First-principles data

With PBE0-D3(BJ)//ωB97X-D3(BJ), we obtain for the gas-phase oxygen transfer Cu(hfac) + N2O → CuO(hfac) + N2 (hfac: hexafluoroacetylacetonate) (remark: the same calculation in ωB97M-V missed its lab check on transition metals' reaction enthalpies) an enthalpy of reaction at 298 K of -15.3 kJ mol⁻¹.
Calculations on the band of the O-H stretch of OH bonded to Si (3 modes per cell) at the reacting site after the step O-H* + SiMe3(NMe2) → O-SiMe3* + HNMe2 on Si(111) with a full monolayer of OH groups in on-top sites (1.2 nm² surface cell) with rev-vdW-DF2 (remark: an idealized termination; the product may have lower forms) yield an intensity-weighted harmonic frequency ΣI_iω_i/ΣI_i of 3619 1/cm.
Calculations on zinc blende Al0.67Sc0.33N with As on 2.08% of the anion sites (stress-free, one quasi-random Al32Sc16N47As cell) with HSE06 on r2SCAN+rVV10 geometries (remark: not checked against measurements) yield a ΔE relative to wurtzite of 108.7 meV per formula unit.
With r2SCAN+rVV10 with HSE06 band edges + a hydrogenic model with r2SCAN's band mass, we obtain for Si incorporated on the Al sublattice (Si_Al) in ordered AlSb0.75As0.25 in P-43m, cubic (chemically ordered alloy) (remark: spin-orbit coupling matters here, and is left out; this method missed its lab check) a (1+/0) charge transition level above the VBM of 1.40 eV and a (1+/0) charge transition level below the CBM of 0.02 eV.
Calculations on the recoil ejection of HfCl from the surface of HCl-modified a-HfO2 (0.8 HCl per nm² added to the bare surface) (HfCl given 25.37 eV along the outward surface normal as one unit, bound by 5 Hf-O bonds, Hf 2.21 Å beneath the top atom, 1.19 nm² cell, T = 0 K, one MD run, leaving fragment counted as the kicked atoms and any ligands that stayed on them, without those that detached) with r2SCAN molecular dynamics (remark: may be off, as the trajectory didn't conserve energy well; a learned potential made the glass) yield a μ of the departing fragment within its integration spheres at 11.8 fs of 0.00 μ_B, a μ of the departing fragment within its integration spheres at 22.3 fs of 0.00 μ_B, a μ of the departing fragment within its integration spheres at 34.3 fs of 0.00 μ_B, a μ of the departing fragment within its integration spheres at 47.8 fs of 0.00 μ_B, a μ of the departing fragment within its integration spheres at 62.8 fs of 0.00 μ_B and a μ of the departing fragment within its integration spheres at 80.8 fs of 0.00 μ_B.
Calculations on the reaction Se-Se + H2O → Se-OH + H-Se of one molecule with one Se-Se bond in As2Se3 in the amorphous state (at one 2.46 Å bond picked for a low transition state, with the attacked Se bonded to 1 As and 1 Se, and the leaving Se to 1 As and 1 Se at an angle of 80° to the bond) with r2SCAN on r2SCAN+rVV10 geometries (remark: not checked against measurements; a learned potential made the glass) yield an energy of the pre-reaction complex relative to the gas-phase molecule and the bare glass of -0.03 eV.
Calculations on the In-Ca pair (In_Ga–Ca_Ga) in wurtzite gallium mononitride (charge +1, spin 1, about Cs symmetry, nucleus: Ca with 5 N at 2.19 to 2.90 Å, part of the defect, 2.26 Å from the atom with the most spin) with HSE06 (remark: the isotropic part lacks core polarization) yield an a_iso for calcium-43 of -16.8 MHz and an anisotropic ⁴³Ca hyperfine constant b (A∥ = a + 2b) of 3.01 MHz.
With PBEsol on HSE06 geometries, we obtain for Mo incorporated on the Sn sublattice (Mo_Sn) in rutile tin(IV) oxide in P4_2/mnm, tetragonal (charge 0, spin 1, about C2h symmetry, nucleus: Sn with 6 O at 2.05 to 2.07 Å, 3.72 Å from the atom with the most spin, mean of 2 alike) (remark: not a gapped ground state in this method) a N↑ − N↓ in the atom's Voronoi cell of 0.007 electrons.